crystal	space group	system	method	remark	result
LaNi4In6	I-42m, #121	(100) facet, 10.0 Å thick film	DFT-PBEsol	-	density of electronic states g(E) within roughly 0.2 eV on either side of the Fermi level 0.759 states/eV per atom
NbW	Fd-3m, #227	-	DFT-HSE06	-	density of electronic states g(E) within roughly 0.2 eV on either side of the Fermi level 0.603 states/eV per atom; mean magnitude of the group velocity on the Fermi surface 7.780 10⁵ m/s
MnAu4Ag	P4/mmm	(101) surface, 6.3 Å film	DFT-HSE06	not the ground state	density of electronic states g(E) within roughly 0.2 eV on either side of the Fermi level 0.267 states/eV per atom; electron spin polarization in an energy window around E_F 11.66 %; max. atomic spin moment m_s 4.511 Bohr magnetons
TiAl8	I4/mmm	(110) surface, 12.2 Å film	DFT (LDA)	-	density of electronic states g(E) within roughly 0.2 eV on either side of the Fermi level 0.564 states/eV per atom
Au5Cu4	I4/mmm, #139	(001) facet, 3.6 Å thick film	DFT-HSE06	doubtful	density of electronic states g(E) within roughly 0.2 eV on either side of the Fermi level 0.374 states/eV per atom
Ta3WMo	C2/m, #12	(010) facet, 6.8 Å thick film	DFT-PBEsol	-	density of electronic states g(E) within roughly 0.2 eV on either side of the Fermi level 0.967 states/eV per atom
Ti3AuAl2	Cmmm	(010) surface, 17.6 Å film	DFT-HSE06	-	density of electronic states g(E) within roughly 0.2 eV on either side of the Fermi level 0.666 states/eV per atom
LaFe2Si	R-3m	-	DFT-HSE06	-	density of electronic states g(E) within roughly 0.2 eV on either side of the Fermi level 0.521 states/eV per atom; electron spin polarization in an energy window around E_F -54.06 %; max. atomic spin moment m_s 2.695 Bohr magnetons
Au7Ag6	R-3m	(10-11) surface, 13.9 Å film	MVS	doubtful: the k-mesh, or the interpolation on it, may be too coarse	density of electronic states g(E) within roughly 0.2 eV on either side of the Fermi level 0.257 states/eV per atom
Pd5In2Ge	Pbam, #55	(100) facet, 11.2 Å thick film	rev-vdW-DF2	-	density of electronic states g(E) within roughly 0.2 eV on either side of the Fermi level 0.376 states/eV per atom
YTi2Rh2	I4/mmm, #139	(100) facet, 8.4 Å thick film	DFT-HSE06	-	density of electronic states g(E) within roughly 0.2 eV on either side of the Fermi level 0.919 states/eV per atom
PtCu	I4_1/amd, #141	(001) facet, 3.8 Å thick film	DFT-HSE06	-	density of electronic states g(E) within roughly 0.2 eV on either side of the Fermi level 0.603 states/eV per atom
Nb2WSi2	P4/mbm	(100) surface, 13.1 Å film	r2SCAN+SOC	-	density of electronic states g(E) within roughly 0.2 eV on either side of the Fermi level 0.458 states/eV per atom
Ti2Co2Al	P4/mbm	-	DFT (LDA)	-	density of electronic states g(E) within roughly 0.2 eV on either side of the Fermi level 0.841 states/eV per atom
Sc5BiSe4	Immm, #71	(100) facet, 7.8 Å thick film	DFT-PBEsol	-	density of electronic states g(E) within roughly 0.2 eV on either side of the Fermi level 0.648 states/eV per atom
L21 MnCu2Al	-	(110) facet, 8.3 Å thick film	DFT (LDA)	-	density of electronic states g(E) within roughly 0.2 eV on either side of the Fermi level 0.489 states/eV per atom; max. atomic spin moment m_s 4.161 Bohr magnetons